Computed values

When an O atom (bonded to 2 Ga and 1 Zn at 1.84 to 2.03 Å) in a-Ga-Zn-O (cation ratio Ga:Zn = 5:1) (defect-free, quenched sample 8) is calculated with r2SCAN with semicore states (remark: such values missed their lab check; a learned potential made the glass), the ¹⁷O C_Q is 5.14 MHz.

When an O atom (neighbours Zn at 1.94 Å (which has 5 O), Zn at 1.94 Å (4 O), In at 2.15 Å (6 O), In at 2.28 Å (5 O)) in a-In–Ga–Zn–O with cation ratio In:Ga:Zn = 2:1:3 (defect-free, quenched sample 4, 1 eV broadening, energy scale calibrated to ZnO's measured peak) is calculated with r2SCAN with half a core hole (remark: not checked against measurements; a learned potential made the glass), the O K-edge σ_abs at peak 1 of 2 is 0.74 Mb and the peak absorption cross section at the oxygen K edge (2nd peak out of 2) is 1.15 Mb.

We ran r2SCAN meta-GGA on an O atom (bonded to 1 In and 2 Ga; 2.45 Å from the defect) at an O vacancy with one H 3.4 Å away (charge -1; as H on metal; the missing O was bonded to 3 In and 1 Ga; the metals nearest to the vacant site are Ga at 1.5 Å, Zn at 1.9 Å, Ga at 2.2 Å, Zn at 3.2 Å and Ga at 3.3 Å) in am-InGaZnO₄ (remark: such values missed their lab check; a learned potential made the glass; metals trap two of the electrons, and in HSE06 such forms are almost never as stable as charge +1) and found that its ¹⁷O C_Q is 6.29 MHz and its quadrupolar asymmetry parameter ηQ is 0.34.

We ran r2SCAN on r2SCAN+rVV10 geometries on Re-doped 2H-MoS₂ (P63/mmc) with 2% of Mo sites substituted (3.7×10²⁰ cm⁻³) (bulk layered crystal, periodic array of neutral dopants, at the undoped r2SCAN+rVV10 lattice) (remark: the same calculation in HSE06 missed its lab check) and found that its Δm*_opt/m*_opt due to SOC (rigid-band undoped host, same electron count) is 0.0 %.

We ran r2SCAN+rVV10 on the reaction 1/2 Br2(g) → Br(surface) on 1.9 Br/nm² adsorbed on the initially bare 4H-SiC (11-20) surface (1.07 nm² cell) (remark: this method missed its lab check on metals) and found that its mean reaction energy between zero coverage and this coverage is -1.95 eV.

We ran HSE06 hybrid DFT on Pt replacing Ga (Pt_Ga) in Al1 Ga1 Sb2 (P-4m2) (an ordered alloy) (remark: spin-orbit coupling matters here, and is left out; less sure for a partly filled d or f shell; a lower state may be missing) and found that its acceptor ionization energy (−/0) is 0.47 eV and its trap depth Ec − Et (−/0) is 0.62 eV.

When the product complex of the gas-phase ligand exchange WH3Cl2 + AlH3 → WH4Cl + AlH2Cl (doublet) is calculated with r2SCAN-D4//ωB97X-D3(BJ) (remark: not checked against measurements; strong spin-orbit coupling is left out), the enthalpy relative to the separated reactants at 298 K is -200.4 kJ/mol.

When a suspended (111)-oriented film, 1.09 nm in thickness, of Ru1 Si1 (Pm-3m) (13 atomic layers, both faces Si-terminated, 300 K, current along [1-21]) is calculated with RPBE on rescaled r2SCAN geometries (remark: not checked against measurements), the ballistic conductance per unit width for a Fermi level shift of +0.1 eV is 6.38 G₀/nm.

We ran PBE0-D3(BJ)//ωB97X-D3(BJ) on the protonolysis reaction VOCl₃(g) + CH₃OH(g) → VO(CH₃O)Cl₂(g) + HCl(g) (remark: the same calculation in ωB97M-V missed its lab check on transition metals' reaction enthalpies) and found that its ΔHr(T = 298 K) is -20.3 kJ/mol.

We ran r2SCAN + Kubo-Greenwood on PBEsol geometries on amorphous Ir65Ta35 (melt-quenched, atoms at rest) (remark: this method missed its lab check on glasses; a learned potential made the glass) and found that its residual dc resistivity is 197 μΩ·cm.

We ran DD-r2SCAN on a complex of Te at a substitutional site and Te at a substitutional site (Te_Si–Te_Si) in diamond cubic Si (in its lowest form at each charge) and found that its relaxation volume of the defect with charge 0 is 22.9 Å3, its slope of the defect formation energy versus biaxial strain in the (001) plane (tensile positive) for charge state 0 is -179 meV/%, its dE_f/dε for uniaxial stress ∥ [110] (ε > 0 in tension, q = 0, min. over orientations) is -85 meV/% and its dE_f/dε for uniaxial stress ∥ [110] (ε > 0 in tension, q = 0, max. over orientations) is -83 meV/%.

When a complex of Al replacing Zr and La replacing Zr (Al_Zr–La_Zr) in monoclinic ZrO₂ (P2₁/c) (charge -2, atom: O with 1 Al at 1.84 Å, 1 Zr at 2.07 Å and 1 La at 2.32 Å, 1.8 Å from the defect) is calculated with PBEsol ΔSCF on r2SCAN geometries (remark: such values missed their lab check), the oxygen 1s core-electron binding energy minus its value at the same site in the defect-free lattice is -0.86 eV and the O 1s core-level binding energy shift relative to the average over O sites in the perfect crystal is -1.08 eV.

We ran r2SCAN + T-matrix and Boltzmann transport on the H interstitial (Hᵢ) in zinc-blende GaSb (charge -1, no free-carrier scattering) (remark: this method missed its lab check on dopants that give free carriers; the defect's scattering is probably a little low) and found that its critical defect concentration for a 10% drop in κL at 300 K is 6.9e+18 cm^-3 and its critical defect concentration for a 50% drop in κL at 300 K is 9.9e+19 cm^-3.

When a Ga atom (bonded to 4 O; 3.46 Å from the defect) at an O vacancy holding two H (charge +2; as one H on metal and a hydroxyl; the missing O was bonded to 3 Ga; nearest metals Ga at 1.8 Å, Ga at 2.3 Å, Ga at 2.7 Å, Ga at 3.0 Å and Ga at 3.0 Å) in amorphous In-Ga oxide (In:Ga = 1:2) is calculated with r2SCAN meta-GGA (remark: such values missed their lab check; a learned potential made the glass), the nuclear quadrupole coupling constant C_Q of ⁷¹Ga is -16.8 MHz and the quadrupolar asymmetry parameter ηQ is 0.53.

When Se-doped In₂O₃ (Ia-3, 9.5×10²⁰ cm⁻³, 3.12% of In sites substituted) (periodic array of neutral dopants, site beside 6 O, at the undoped r2SCAN lattice, site symmetry 1, no spin-orbit coupling) is calculated with HSE06 on r2SCAN geometries (remark: this method missed its lab check; another form is close in energy, and other methods may prefer it), the computed Eg(doped) − Eg(undoped), taken between host-like band edges is 0.086 eV.

We ran r2SCAN+rVV10 on the etch step *Ga + *OH + HCl(g) + H2O(g) → *Ga-Cl + H2O(g) + H2O(g) (HCl turning OH into H2O, with H2O as the proton's relay) on GaN(0001) with 75% of the surface Ga atoms terminated by OH and 25% by H₂O (1.05 nm² cell) (remark: the polar slab has an unscreened field; the surface is metastable, as it has a lower form) and found that its ZPVE correction to the pre-reaction co-adsorption energy of both molecules is 0.17 eV and its reaction ZPE change, ΔZPE_rxn (separated products minus separated reactants) is 0.06 eV.

We ran DFT (PBEsol) on defective SrZrO₃ in the perovskite structure with 1 O vacancy and 1 Zr-site Sr per 8 f.u. (lowest arrangement found, stress-free, space group P1, pseudocubic axes a ≤ b ≤ c) (remark: not checked against measurements) and found that its a-axis length is 4.098 Å, its length of lattice vector b is 4.122 Å, its length of lattice vector c is 4.151 Å, its Vf.u. is 70.11 Å3, its average M–X–M angle between connected octahedra is 153.4 deg and its largest deviation of α, β or γ from 90° is 0.7 deg.

When a complex of Cl replacing Te and the Cd vacancy (Cl_Te–V_Cd) in zinc-blende CdTe (F-43m) (charge -1, C3v symmetry) is calculated with r2SCAN meta-GGA, the mean Cl–Cd distance over 3 neighbors of the defect Cl atom in a 64-site cell with one k-point is 2.754 Å and the total spin magnetic moment is 0 μB.

When zinc-blende SiC (3C, F-43m) with 6.25% Ti substitution on the Si sublattice (3.0×10²¹ dopants/cm³) (periodic array of neutral dopants, at the undoped r2SCAN lattice, no spin-orbit coupling) is calculated with TASK on r2SCAN geometries (remark: not checked against measurements), the mean energy of the lowest Ti d level in the conduction band above the valence band edge is 3.49 eV, the onset of the lowest Ti d-derived states in the conduction band above the valence band maximum is 2.91 eV, the upper edge of the lowest Ti d-derived band in the conduction band, above the VBM is 4.11 eV, the percent occupancy of the lowest Ti d resonant level in the conduction band is 0.0 % and the Ti weight of the lowest Ti d level in the conduction band is 69 %.

When an O atom (bonded to 3 In and 1 Zn; to 2 In and 1 Zn without the defect; 2.82 Å from the defect) at an O vacancy holding two H (charge +2; as one H on metal and a hydroxyl; the missing O was bonded to 2 In and 2 Zn; nearest metals In at 1.9 Å, Zn at 2.1 Å, Zn at 2.2 Å, In at 2.6 Å and Zn at 3.7 Å) in a-In–Ga–Zn–O with cation ratio In:Ga:Zn = 5:1:3 is calculated with r2SCAN meta-GGA (remark: not checked against measurements; a learned potential made the glass; without the cell's charged background, about 0.2 eV higher per unit of positive charge; with the core hole its sign may differ), the initial-state ΔBE(O 1s) vs. the O mean in the defect-free film is 0.36 eV and the ΔEB(O 1s, initial state) with respect to the same site in the defect-free cell is 0.39 eV.

We ran r2SCAN with semicore states on an O atom (bonded to 2 In and 2 Zn at 2.03 to 2.22 Å) in a-In–Ga–Zn–O with cation ratio In:Ga:Zn = 2:1:2 (defect-free, quenched sample 5) (remark: such values missed their lab check; a learned potential made the glass; the sign means little, as η is near 1) and found that its ¹⁷O C_Q is 2.48 MHz.

We ran ωB97M-V/C-PCM//B3LYP-D4 on the aqueous oxidation of the Si-C bond of SiF3-CH2SiH3 (a cluster model of SiC or SiCO) by H2O2 (3 further explicit waters, etchant at 1 mol/L, multistep oxidation) (remark: this method missed its lab check; in ωB97M-V/SMD it lies below a neighboring minimum, so is no barrier from that side) and found that its free energy of TS1 (Si–O formation with H transfer) relative to the isolated reactants at 25 °C is 50.3 kJ/mol.

When interstitial carbon near the interfaces of SiO₂ with the two polar faces of 4H-SiC (model 3) (1.3 Å into the amorphous SiO2 from interface 1, the Si face, (0001), of 4H-SiC against SiO2, bonded to 1 O + 1 Si at charge +2, bonded to 1 O + 2 Si at charge -2) is calculated with r2SCAN meta-GGA (remark: one site in one model; shallow levels aren't counted; includes a wider rearrangement of the stack), the thermodynamically stable charge state with EF at the 4H-SiC valence band maximum is 1 e and the defect charge state with the Fermi level at the conduction band edge of 4H-SiC is -1 e.

We ran r2SCAN+rVV10 on the reaction TaCl5 → TaCl4* + Cl* (dissociative adsorption) on clean monoclinic HfO₂(-111) (1.31 nm² cell) (remark: this method missed its lab check on barriers) and found that its activation energy Ea measured from the adsorbed state is 0.50 eV, its E(TS) − E(separated reactants) is -3.03 eV and its energy barrier in the reverse direction is 0.70 eV.

We ran r2SCAN-D4/SMD//B3LYP-D4 on the aqueous Si(OH)₂F-GeH₃ + HF reaction (Si–Ge cleavage, SiGe cluster model) (3 further explicit waters, etchant at 1 mol/L, associative path) (remark: this method missed its lab check) and found that its Gibbs energy change ΔG for forming the prereaction complex from the separated reactants at 25 °C is 10.6 kJ/mol, its first transition-state Gibbs energy referenced to infinitely separated reactants (silicon–fluorine bond formation and 2 hydrogen transfers, 25 °C) is 31.2 kJ/mol, its relative free energy ΔG of the adduct IM1 at 25 °C (separated reactants taken as zero) is 18.4 kJ/mol, its free energy of the second transition state (Si–Ge bond breaking) relative to the isolated reactants at 25 °C is 56.2 kJ/mol, its Gibbs free energy change at 25 °C from the separated reactants to the second intermediate, with the bond broken and a new group bonded to the central atom is 31.4 kJ/mol and its free energy of the product complex with respect to the isolated reactants at 25 °C is -96.5 kJ/mol.

We ran PBEsol on r2SCAN geometries on the Re interstitial (Reᵢ) in N1 Nb1 (P-6m2) (remark: not checked against measurements) and found that its Re defect formation energy (reference: elemental bulk Re) is 12.38 eV.

We ran rev-vdW-DF2 on the elementary step Hf(NH₂)F* → HfF* + NH₂* on HfN(100) with mixed Hf/N termination (remark: this method missed its lab check) and found that its forward barrier Ea,fwd, referenced to the adsorbed reactant is 1.52 eV.

We ran r2SCAN with semicore states on a Ga atom (bonded to 4 O at 1.81 to 1.86 Å) in am-Ga₂O₃ (defect-free, quenched sample 8) (remark: such values missed their lab check; a learned potential made the glass) and found that its nuclear quadrupole coupling constant C_Q of ⁷¹Ga is -15.6 MHz.

We ran DFT (PBEsol) on the band of the symmetric Si-C stretch of CH3 bonded to Si (one mode per cell) at the reacting site after the step SiMe3(NMe2) → SiMe3* + NMe2* on bare h-La₂O₃(0001) (1.2 nm² cell) (remark: such values missed their lab check in r2SCAN+rVV10; the product may have lower forms) and found that its harmonic frequency ω is 601 cm-1.

We ran PBEsol on HSE06 geometries on a complex of In at a substitutional site and N at a substitutional site (In_Ge–N_Ge) in diamond-cubic Ge (Fd-3m) (at the measured lattice, charge -1, spin 1/2, about C3v symmetry, nucleus: Ge with 4 Ge at 2.45 to 2.46 Å, 8.27 Å from the atom with the most spin, mean of 6 alike) (remark: the cell is far too small for this state; sensitive to the k-mesh) and found that its ∫(ρ↑ − ρ↓) dV over the atom's Voronoi cell is 0.009 electrons.

We ran DFT (PBEsol) on a single Mn adatom on monolayer 1T-SnS2 (remark: the same calculation in r2SCAN+rVV10 missed its lab check on metal adatoms; a closer site of lower spin may have been missed) and found that its ΔE_ads from the free atom (negative = exothermic) is -3.920 eV.

We ran rev-vdW-DF2 on H at a subsurface interstitial site of Al-terminated NiAl(100) (the most weakly bound atom of an adsorbed layer of 10.6 H atoms/nm² (7 per cell), with the others left on the surface, most stable site up to 2.15 Å deep) and found that its maximum displacement of a substrate atom due to all H atoms in the supercell is 0.37 Å and its substrate deformation energy per supercell caused by all its H atoms is 0.62 eV.